DFT results

Formula, Symmetry, Case, Functional, Remark, Surface energy [J/m^2], experimental value
cadmium mercury telluride Cd3HgTe4, #8, "(010) facet, 11.5-Å-thick slab", PBEsol, -, 0.21, -
zirconium titanium silicide ZrTiSi2, #31, "(100) facet, 5.6-Å-thick slab", optB88-vdW, doubtful: it includes the strain energy of another functional's geometry, 1.92, -
hcp Hf, P63/mmc, "(11-20) surface, 9.6 Å film", PET-MAD-S 1.6 (machine-learned potential), -, 2.09, -
alpha-diplatinum silicide, -, "(100) facet, 9.8-Å-thick slab", SevenNet-l3i5 (machine-learned potential), doubtful, 1.13, -
hafnium zirconium carbide Hf3Zr2C5, #71, "(010) facet, 6.9-Å-thick slab", PBEsol, -, 1.94, -
platinum nickel silicide PtNiSi2, #31, "(010) facet, 10.8-Å-thick slab", PBE, -, 1.72, -
intermetallic IrRhAl2, #123, "(110) facet, 8.4-Å-thick slab", r2SCAN, -, 2.10, -
iridium zinc aluminum boride Ir4ZnAlB4, #12, "(110) facet, 8.5-Å-thick slab", PBE, doubtful: it includes the strain energy of another functional's geometry, 2.46, -
dhcp cobalt, -, "(0001) facet, 6.0-Å-thick slab", LDA, doubtful: it includes the strain energy of another functional's geometry, 2.77, "Co (phase not stated): mean surface energy = 2.282 J/m² (high temperature, printed temperature unit doubtful)"
Cd3S2Se, #44, "(010) facet, 6.3-Å-thick slab", TPSS, doubtful: it includes the strain energy of another functional's geometry, 0.36, -
lanthanum copper indium oxide LaCu2InO4, #12, "(010) facet, 9.1-Å-thick slab", PBE, -, 0.56, -
intermetallic MgPb, #51, "(100) facet, 16.0-Å-thick slab", r2SCAN, doubtful: it includes the strain energy of another functional's geometry, 0.35, -
calcium cobalt phosphide CaCo2P2, #139, "(100) facet, 3.8-Å-thick slab", r2SCAN, doubtful: it includes the strain energy of another functional's geometry, 1.56, -
indium gallium aluminum nitride InGaAl2N4, #82, "(100) facet, 9.2-Å-thick slab", SevenNet-l3i5 (machine-learned potential), -, 2.37, -
Co3Pd, Imm2, "(100) surface, 6.4 Å film", PBEsol, -, 2.50, -
vacancy-ordered double perovskite Cs2PbCl6, Fm-3m, "(111) surface, 6.3 Å film", RPBE+D3(BJ), doubtful: it includes the strain energy of another functional's geometry, 0.20, -